formula	case	method	remark	result
bare tetragonal SrTiO3(001), SrO-ended	ordered monolayer of the sulfonic acid C6H6O3S (R-SO3H → RSO3* + H*, R = phenyl, H* on a surface anion)	BEEF-vdW on rev-vdW-DF2 geometries	not checked against measurements; a small difference, which magnifies errors; at one density or more, includes a rearrangement of the surface	incremental reaction energy per added molecule (3.30 → 4.95 nm⁻², negative if exothermic) -0.7 eV
clean rutile TiO2 (110) surface	ordered monolayer of the amine C6H7N (R-NH2 → RNH2*, R = phenyl)	optB88-vdW on rev-vdW-DF2 geometries	not checked against measurements; sensitive to the slab's thickness; a small difference, which magnifies errors; at one density or more, not every molecule is bonded to the surface	incremental reaction energy per added molecule (3.49 → 5.23 nm⁻², negative if exothermic) -0.7 eV
adsorbate-free NiAl(110)	ordered monolayer of the amine C18H39N (R-NH2 → RNH2*, R = octadecyl)	rev-vdW-DF2	not checked against measurements; a small difference, which magnifies errors	incremental reaction energy per added molecule (3.46 → 4.33 nm⁻², negative if exothermic) -2.3 eV
adsorbate-free AlN(10-10)	ordered monolayer of the phosphonic acid C11H26NO3P (R-PO(OH)2 → RPO3H* + H*, R = 11-aminoundecyl, H* on a surface anion)	BEEF-vdW on rev-vdW-DF2 geometries	not checked against measurements; a small difference, which magnifies errors; at one density or more, protons moved, so the layer isn't quite the equation's product	incremental reaction energy per added molecule (2.59 → 3.24 nm⁻², negative if exothermic) -7.1 eV
adsorbate-free RuAl(110)	ordered monolayer of the thiol C11H24S (R-SH → RS* + ½ H2, R = undecyl)	BEEF-vdW on rev-vdW-DF2 geometries	not checked against measurements; r2SCAN+rVV10's magnetism here may be an artefact; a small difference, which magnifies errors	incremental reaction energy per added molecule (3.19 → 3.99 nm⁻², negative if exothermic) -2.4 eV; incremental reaction energy per added molecule (3.99 → 5.32 nm⁻², negative if exothermic) -1.4 eV
(111) face of bare iridium	ordered monolayer of the carboxylic acid C13H26O2 (R-COOH → RCOO* + ½ H2, R = dodecyl)	BEEF-vdW on rev-vdW-DF2 geometries	not checked against measurements; a thicker slab probably binds a little more strongly; a small difference, which magnifies errors	incremental reaction energy per added molecule (3.93 → 4.49 nm⁻², negative if exothermic) -1.5 eV; incremental reaction energy per added molecule (4.49 → 5.24 nm⁻², negative if exothermic) -1.9 eV
clean rutile GeO2 (110) surface	ordered monolayer of the phosphonic acid C18H39O3P (R-PO(OH)2 → RPO3H* + H*, R = octadecyl, H* on a surface anion)	BEEF-vdW on rev-vdW-DF2 geometries	not checked against measurements; sensitive to the slab's thickness; a small difference, which magnifies errors; at one density or more, not every molecule is bonded to the surface; at one density or more, protons moved, so the layer isn't quite the equation's product	incremental reaction energy per added molecule (3.74 → 4.20 nm⁻², negative if exothermic) -2.4 eV
adsorbate-free wurtzite-structure ZnO(10-10)	ordered monolayer of the amine C6H7N (R-NH2 → RNH2*, R = phenyl)	rev-vdW-DF2	not checked against measurements; a small difference, which magnifies errors	incremental reaction energy per added molecule (2.39 → 2.98 nm⁻², negative if exothermic) -1.5 eV; incremental reaction energy per added molecule (2.98 → 3.98 nm⁻², negative if exothermic) -1.3 eV
(111) face of bare nickel	ordered monolayer of the phosphonic acid C6H7O3P (R-PO(OH)2 → RPO3* + H2, R = phenyl)	BEEF-vdW on rev-vdW-DF2 geometries	not checked against measurements; a small difference, which magnifies errors	incremental reaction energy per added molecule (3.21 → 3.85 nm⁻², negative if exothermic) -1.2 eV; incremental reaction energy per added molecule (3.85 → 4.81 nm⁻², negative if exothermic) 0.4 eV
(110) face of bare tantalum	ordered monolayer of the thiol C6H5F9S (R-SH → RS* + ½ H2, R = 1H,1H,2H,2H-perfluorohexyl)	optB88-vdW on rev-vdW-DF2 geometries	not checked against measurements; a small difference, which magnifies errors	incremental reaction energy per added molecule (2.61 → 3.26 nm⁻², negative if exothermic) -3.8 eV; incremental reaction energy per added molecule (3.26 → 3.72 nm⁻², negative if exothermic) -2.3 eV
(111) face of bare rhodium	ordered monolayer of the amine C10H6F17N (R-NH2 → RNH2*, R = 1H,1H,2H,2H-perfluorodecyl)	BEEF-vdW on rev-vdW-DF2 geometries	not checked against measurements; a small difference, which magnifies errors	incremental reaction energy per added molecule (2.30 → 2.68 nm⁻², negative if exothermic) -2.1 eV; incremental reaction energy per added molecule (2.68 → 3.22 nm⁻², negative if exothermic) -1.0 eV
(111) face of bare silver	ordered monolayer of the sulfonic acid C4H10O3S (R-SO3H → RSO3* + ½ H2, R = butyl)	optB88-vdW on rev-vdW-DF2 geometries	not checked against measurements; a small difference, which magnifies errors	incremental reaction energy per added molecule (3.47 → 3.97 nm⁻², negative if exothermic) -1.9 eV; incremental reaction energy per added molecule (3.97 → 4.63 nm⁻², negative if exothermic) -1.2 eV